Q: What does r2SCAN+U and HSE06 give for V<sub>4</sub>TiCoO<sub>12</sub> (space group C2) (remark: signs depend on the cell's orientation)?
A: The piezoelectric strain coefficient (d14) is -3.2 pC/N, the piezoelectric strain coefficient (d16) is -9.7 pC/N, the piezoelectric strain coefficient (d21) is -12.8 pC/N, the piezoelectric strain coefficient (d22) is 4.7 pC/N, the piezoelectric strain coefficient (d23) is 8.0 pC/N and the piezoelectric strain coefficient (d25) is 13.5 pC/N.

Task: estimate the r2SCAN+U and HSE06 result for VCr<sub>2</sub>ZnO<sub>6</sub> (space group P1) (remark: signs depend on the cell's orientation).
Answer: piezoelectric strain coefficient (d31) -1.8 pC/N, piezoelectric strain coefficient (d32) -2.9 pC/N, piezoelectric strain coefficient (d33) 1.3 pC/N, piezoelectric strain coefficient (d34) 2.2 pC/N, piezoelectric strain coefficient (d35) -4.4 pC/N and piezoelectric strain coefficient (d36) -1.8 pC/N

Task: estimate the r2SCAN+U and HSE06 result for β1-potassium hexafluorouranate(IV) (remark: signs depend on the cell's orientation).
Answer: piezoelectric strain coefficient (d11) 6.5 pC/N

Task: estimate the r2SCAN+rVV10 and r2SCAN result for RbGeI<sub>3</sub> (rubidium germanium triiodide) (space group P2<sub>1</sub>2<sub>1</sub>2<sub>1</sub>) (remark: signs depend on the cell's orientation).
Answer: piezoelectric strain coefficient (d14) 11.7 pC/N, piezoelectric strain coefficient (d25) 0.0 pC/N and piezoelectric strain coefficient (d36) -2.7 pC/N

Q: What does r2SCAN+U and HSE06 give for Co5FeS8 (space group F-43m) (remark: signs depend on the cell's orientation)?
A: The piezoelectric strain coefficient (d14) is 3.6 pC/N.

Q: What does DFT (r2SCAN) give for SnAl<sub>2</sub>Ga<sub>3</sub>La<sub>3</sub>O<sub>14</sub> (space group P321) (remark: signs depend on the cell's orientation)?
A: The piezoelectric strain coefficient (d11) is -3.7 pC/N and the piezoelectric strain coefficient (d14) is 2.9 pC/N.

Task: estimate the DFT (r2SCAN) result for Y<sub>2</sub>VO<sub>8</sub>P (space group I-4m2) (remark: signs depend on the cell's orientation).
Answer: piezoelectric strain coefficient (d15) -4.7 pC/N and piezoelectric strain coefficient (d31) 0.4 pC/N

Task: estimate the r2SCAN+U and HSE06 result for Cr<sub>2</sub>MgGe<sub>4</sub>O<sub>12</sub> (space group C2) (remark: signs depend on the cell's orientation).
Answer: piezoelectric strain coefficient (d14) -0.3 pC/N, piezoelectric strain coefficient (d16) -1.8 pC/N, piezoelectric strain coefficient (d21) -10.7 pC/N, piezoelectric strain coefficient (d22) 4.9 pC/N, piezoelectric strain coefficient (d23) 8.4 pC/N and piezoelectric strain coefficient (d25) 4.4 pC/N

Q: What does r2SCAN and HSE06 give for Ag2FeSiS4 (space group Pc) (remark: signs depend on the cell's orientation)?
A: The piezoelectric strain coefficient (d31) is 1.3 pC/N, the piezoelectric strain coefficient (d32) is -1.3 pC/N, the piezoelectric strain coefficient (d33) is -0.5 pC/N and the piezoelectric strain coefficient (d35) is 9.1 pC/N.

Task: estimate the DFT (r2SCAN) result for Ga<sub>2</sub>InN<sub>3</sub> (space group Cc) (remark: signs depend on the cell's orientation).
Answer: piezoelectric strain coefficient (d11) 1.7 pC/N, piezoelectric strain coefficient (d12) -1.8 pC/N, piezoelectric strain coefficient (d13) 0.1 pC/N, piezoelectric strain coefficient (d15) 1.7 pC/N, piezoelectric strain coefficient (d24) 1.6 pC/N and piezoelectric strain coefficient (d26) -3.5 pC/N

Q: What does DFT (r2SCAN) give for PbGa2O4 (space group Ama2) (remark: signs depend on the cell's orientation)?
A: The piezoelectric strain coefficient (d15) is -9.3 pC/N, the piezoelectric strain coefficient (d24) is -16.0 pC/N, the piezoelectric strain coefficient (d31) is -4.1 pC/N, the piezoelectric strain coefficient (d32) is -2.1 pC/N and the piezoelectric strain coefficient (d33) is 2.9 pC/N.

Task: estimate the DFT (r2SCAN) result for ZrSnO4 (space group I-4m2) (remark: signs depend on the cell's orientation).
Answer: piezoelectric strain coefficient (d15) -0.4 pC/N and piezoelectric strain coefficient (d31) -1.3 pC/N

Q: What does DFT (r2SCAN) give for chalcopyrite zinc tin nitride (remark: signs depend on the cell's orientation)?
A: The piezoelectric strain coefficient (d14) is 4.5 pC/N and the piezoelectric strain coefficient (d36) is 5.2 pC/N.

Task: estimate the DFT (r2SCAN) result for CuBSeS (space group I2<sub>1</sub>2<sub>1</sub>2<sub>1</sub>) (remark: signs depend on the cell's orientation).
Answer: piezoelectric strain coefficient (d14) 0.4 pC/N, piezoelectric strain coefficient (d25) 0.2 pC/N and piezoelectric strain coefficient (d36) 2.3 pC/N

Q: What does DFT (r2SCAN) give for Hg<sub>3</sub>AsS<sub>4</sub>Cl (space group P6<sub>3</sub>mc) (remark: signs depend on the cell's orientation)?
A: The piezoelectric strain coefficient (d15) is 5.2 pC/N, the piezoelectric strain coefficient (d31) is -0.8 pC/N and the piezoelectric strain coefficient (d33) is 12.7 pC/N.

Q: What does r2SCAN+U and PBEsol+U give for Sr2YCu2MnO7 (space group Ima2) (remark: signs depend on the cell's orientation)?
A: The piezoelectric strain coefficient (d15) is -2.3 pC/N, the piezoelectric strain coefficient (d24) is -1.6 pC/N, the piezoelectric strain coefficient (d31) is -2.5 pC/N, the piezoelectric strain coefficient (d32) is 0.9 pC/N and the piezoelectric strain coefficient (d33) is 0.5 pC/N.

Q: What does r2SCAN+rVV10 and r2SCAN give for GaGeAsSe (space group P3m1) (remark: signs depend on the cell's orientation)?
A: The piezoelectric strain coefficient (d15) is 3.2 pC/N, the piezoelectric strain coefficient (d22) is 0.9 pC/N, the piezoelectric strain coefficient (d31) is 1.0 pC/N and the piezoelectric strain coefficient (d33) is -0.7 pC/N.

Q: What does r2SCAN+U and HSE06 give for Be3Mn4Ge3O12Se (space group P-43n) (remark: signs depend on the cell's orientation)?
A: The piezoelectric strain coefficient (d14) is 2.6 pC/N.

Task: estimate the DFT (r2SCAN) result for Cu3VTe2S2 (space group Cmm2) (remark: signs depend on the cell's orientation).
Answer: piezoelectric strain coefficient (d15) 6.9 pC/N, piezoelectric strain coefficient (d24) -9.2 pC/N, piezoelectric strain coefficient (d31) -0.1 pC/N, piezoelectric strain coefficient (d32) -2.7 pC/N and piezoelectric strain coefficient (d33) 0.9 pC/N

Q: What does DFT (r2SCAN) give for MoSr<sub>2</sub>O<sub>5</sub> (space group P1) (remark: signs depend on the cell's orientation)?
A: The piezoelectric strain coefficient (d31) is 0.0 pC/N, the piezoelectric strain coefficient (d32) is 0.0 pC/N, the piezoelectric strain coefficient (d33) is 0.0 pC/N, the piezoelectric strain coefficient (d34) is 0.1 pC/N, the piezoelectric strain coefficient (d35) is 0.4 pC/N and the piezoelectric strain coefficient (d36) is 0.6 pC/N.

Task: estimate the r2SCAN+rVV10 and r2SCAN result for Ag<sub>2</sub>BaGeSeS<sub>3</sub> (space group P1) (remark: signs depend on the cell's orientation).
Answer: piezoelectric strain coefficient (d11) -4.2 pC/N, piezoelectric strain coefficient (d12) 2.6 pC/N, piezoelectric strain coefficient (d13) -0.6 pC/N, piezoelectric strain coefficient (d14) -2.2 pC/N, piezoelectric strain coefficient (d15) 1.3 pC/N and piezoelectric strain coefficient (d16) 0.1 pC/N

Q: What does DFT (r2SCAN) give for Al<sub>4</sub>Y<sub>4</sub>O<sub>11</sub> (space group P1) (remark: signs depend on the cell's orientation)?
A: The piezoelectric strain coefficient (d21) is 0.6 pC/N, the piezoelectric strain coefficient (d22) is -0.6 pC/N, the piezoelectric strain coefficient (d23) is 0.2 pC/N, the piezoelectric strain coefficient (d24) is 1.1 pC/N, the piezoelectric strain coefficient (d25) is -0.9 pC/N and the piezoelectric strain coefficient (d26) is -0.6 pC/N.

Task: estimate the r2SCAN+rVV10 and r2SCAN result for beta-silver tetraiodomercurate(II) (remark: signs depend on the cell's orientation).
Answer: piezoelectric strain coefficient (d14) 44.4 pC/N, piezoelectric strain coefficient (d15) 5.8 pC/N, piezoelectric strain coefficient (d31) 0.4 pC/N and piezoelectric strain coefficient (d36) 34.3 pC/N

Task: estimate the DFT (r2SCAN) result for WZnMg<sub>2</sub>N<sub>4</sub> (space group I-42m) (remark: signs depend on the cell's orientation).
Answer: piezoelectric strain coefficient (d14) -4.7 pC/N and piezoelectric strain coefficient (d36) -3.5 pC/N

Q: What does r2SCAN+rVV10 and r2SCAN give for Al<sub>2</sub>MgTe<sub>2</sub>Se<sub>2</sub> (space group C2) (remark: signs depend on the cell's orientation)?
A: The piezoelectric strain coefficient (d14) is 0.2 pC/N, the piezoelectric strain coefficient (d16) is 4.7 pC/N, the piezoelectric strain coefficient (d21) is 4.4 pC/N, the piezoelectric strain coefficient (d22) is -2.1 pC/N, the piezoelectric strain coefficient (d23) is -2.5 pC/N and the piezoelectric strain coefficient (d25) is 2.8 pC/N.

Q: What does DFT (r2SCAN) give for sulvanite Cu3NbS4 (space group P-43m) (remark: signs depend on the cell's orientation)?
A: The piezoelectric strain coefficient (d14) is -4.9 pC/N.

Task: estimate the DFT (r2SCAN) result for AlPO<sub>4</sub> (aluminum orthophosphate) (space group P2<sub>1</sub>) (remark: signs depend on the cell's orientation).
Answer: piezoelectric strain coefficient (d14) 0.5 pC/N, piezoelectric strain coefficient (d16) 2.5 pC/N, piezoelectric strain coefficient (d21) 2.0 pC/N, piezoelectric strain coefficient (d22) -2.2 pC/N, piezoelectric strain coefficient (d23) 1.4 pC/N and piezoelectric strain coefficient (d25) -2.1 pC/N

Task: estimate the r2SCAN+rVV10 and r2SCAN result for Mg2CdZn2Se5 (space group Imm2) (remark: signs depend on the cell's orientation).
Answer: piezoelectric strain coefficient (d15) -6.5 pC/N, piezoelectric strain coefficient (d24) 6.5 pC/N, piezoelectric strain coefficient (d31) -2.4 pC/N, piezoelectric strain coefficient (d32) 2.6 pC/N and piezoelectric strain coefficient (d33) -0.2 pC/N

Task: estimate the DFT (r2SCAN) result for ordered ZnGeAs<sub>0.5</sub>P<sub>1.5</sub> (space group C2) (remark: signs depend on the cell's orientation).
Answer: piezoelectric strain coefficient (d14) 1.2 pC/N, piezoelectric strain coefficient (d16) -1.2 pC/N, piezoelectric strain coefficient (d21) -0.5 pC/N, piezoelectric strain coefficient (d22) 0.1 pC/N, piezoelectric strain coefficient (d23) 0.0 pC/N and piezoelectric strain coefficient (d25) 0.8 pC/N

Task: estimate the DFT (r2SCAN) result for cubic cadmium(II) sulfide (space group F-43m) (remark: signs depend on the cell's orientation).
Answer: piezoelectric strain coefficient (d14) 11.4 pC/N

Task: estimate the r2SCAN+rVV10 and r2SCAN result for InScBa<sub>2</sub>S<sub>5</sub> (space group Cmc2<sub>1</sub>) (remark: signs depend on the cell's orientation).
Answer: piezoelectric strain coefficient (d15) 0.6 pC/N, piezoelectric strain coefficient (d24) 4.4 pC/N, piezoelectric strain coefficient (d31) -2.3 pC/N, piezoelectric strain coefficient (d32) 3.5 pC/N and piezoelectric strain coefficient (d33) 2.6 pC/N

Task: estimate the r2SCAN+U and HSE06 result for V<sub>3</sub>TiO<sub>8</sub> (space group P1) (remark: signs depend on the cell's orientation).
Answer: piezoelectric strain coefficient (d21) 2.3 pC/N, piezoelectric strain coefficient (d22) -3.0 pC/N, piezoelectric strain coefficient (d23) 1.0 pC/N, piezoelectric strain coefficient (d24) 1.1 pC/N, piezoelectric strain coefficient (d25) 0.8 pC/N and piezoelectric strain coefficient (d26) -1.8 pC/N